DFT results

Sc2MgB6 in No. 191 (spin-orbit: if heavy) was studied in DFT (r2SCAN), where its phonon-limited resistivity at 300 K along the most conductive direction (r2SCAN, with any spin-orbit correction) equals 7.37 micro-ohm cm, its maximum-to-minimum directional resistivity ratio from r2SCAN with any spin-orbit coupling correction equals 3.25, its phonon contribution to the resistivity at 77 K from Ziman's formula with the r2SCAN functional and any spin-orbit coupling (SOC) correction equals 0.32 micro-ohm cm, its phonon-limited TCR at 300 K equals 0.587 % per K, its Drude relaxation time at 300 K (r2SCAN, with any spin-orbit correction) equals 20.7 fs and its Drude plasma energy at the r2SCAN level, with any correction for the spin-orbit interaction equals 4.16 eV.
Within DFT (r2SCAN), AlTi3Si3O12N in No. 146 is found to have a magnetization M of 0.00 μB per atom.